1. MoBr3 [C2/m]: r²SCAN+rVV10 mean distance from the Br site to its 2 nearest neighbours 2.601 Å